Calculated properties

Formula, System, Method, Remark, Result
amorphous InGaZnO4 (cooled at 270 K/ps), "In atom (bonded to 6 O at 2.13 to 2.33 Å), defect-free, quenched sample 7", DFT-r2SCAN, "such values missed their lab check, which had only other elements; a learned potential made the glass", quadrupole coupling C_Q of ¹¹⁵In -183 MHz; field-gradient asymmetry η 0.53
bare Mo(110) surface, "reaction ZnEt2 → C4H9Zn* + H* (by C-H scission; ZnEt2 = diethylzinc) at a full inhibitor layer of aniline (bound by aniline → C6H6N* + ½ H2; 2.6 per nm²), surface cell area 1.54 nm², p = 10 Pa", transition-state theory on rev-vdW-DF2//r2SCAN+rVV10, "not checked against measurements; its electronic state is in doubt; the inhibitors move aside, over an unknown barrier; with estimated vibrations", log10 of the rate constant of the reaction from the adsorbed state in s⁻¹ (250 °C) -5.5